We ran DFT (r2SCAN) on sulfur grain-boundary diffusion along the CSL Σ5 (210)[001] symmetric tilt boundary in face-centred cubic silver (remark: this method missed its lab check; may depend on the cell's width) and found that its E_seg relative to the most stable bulk Ag site (negative = bound) is -0.57 eV.